First-principles data

compound  case  method  remark  initial-state Zr 3d binding-energy shift from the perfect crystal (one atom 3.3 Å from the defect's centre) [eV]  initial-state Zr 3d binding-energy shift from the perfect crystal (mean over 2 atoms 3.5 Å from the defect's centre, the lower in value of 2 sorts there) [eV]  initial-state Zr 3d binding-energy shift from the perfect crystal (mean over 2 atoms 3.5 Å from the defect's centre, the higher in value of 2 sorts there) [eV]  initial-state Zr 3d binding-energy shift from the perfect crystal (mean over 2 atoms 3.6 Å from the defect's centre) [eV]  initial-state Zr 3d binding-energy shift from the perfect crystal (one atom 3.9 Å from the defect's centre) [eV]
baddeleyite (ZrO₂)  Sn(Zr), q = -2  r²SCAN  such values missed their lab check, which had only other elements  -0.43  -0.45  -0.35  -0.40  -0.48